{"compound": "copper zinc tin sulfide (Cu2ZnSnS4)", "space_group": "I-42m, no. 121", "observed": "density = 4.567 g/cm³ (kesterite, powder, X-ray density, X-ray diffraction)", "method": "r²SCANh", "computed smallest direct gap [eV]": 1.06, "crystal density [g cm⁻³]": 4.60}
{"compound": "Ga2 Mg2 Te5", "space_group": "P-3m1, no. 164", "method": "HSE06", "computed smallest direct gap [eV]": 0.77}
{"compound": "O12 Sc4 Ti3", "space_group": "R-3, no. 148", "method": "HSE06", "computed smallest direct gap [eV]": 4.27}
{"compound": "B1 Ni3 O5", "space_group": "Pbam, no. 55", "method": "HSE06", "computed smallest direct gap [eV]": 1.75, "crystal density [g cm⁻³]": 5.47, "energy above the convex hull of competing phases [meV/atom]": 2}
{"compound": "Al1 As1 Cd1 Te1", "space_group": "R3m, no. 160", "method": "r²SCAN+rVV10", "computed smallest direct gap [eV]": 0.85}
{"compound": "Cd2SnSiP4", "space_group": "I-4", "method": "HSE06", "computed smallest direct gap [eV]": 1.98, "crystal density [g cm⁻³]": 4.41, "energy above the convex hull of competing phases [meV/atom]": 4}
{"compound": "lanthanum borate (LaBO3)", "space_group": "Pnma, no. 62", "method": "HSE06", "computed smallest direct gap [eV]": 6.72}
{"compound": "Ga3 O7 V1", "space_group": "R3m, no. 160", "method": "HSE06", "computed smallest direct gap [eV]": 5.17, "crystal density [g cm⁻³]": 4.72, "energy above the convex hull of competing phases [meV/atom]": 11}
{"compound": "Cu2 Ge1 S2 Te2 Zn1", "space_group": "C2, no. 5", "method": "HSE06", "computed smallest direct gap [eV]": 1.07}
{"compound": "trimanganese tetraoxide (Mn3O4)", "space_group": "I41/amd, no. 141", "method": "r²SCAN", "computed smallest direct gap [eV]": 1.18}
{"compound": "Ag1 Br8 Cs2 Hg2", "space_group": "C2/m, no. 12", "method": "HSE06", "computed smallest direct gap [eV]": 1.27}
{"compound": "Ag1 Al7 O48 W12", "space_group": "P1, no. 1", "system": "without spin polarization", "method": "r²SCAN", "computed smallest direct gap [eV]": 0.88}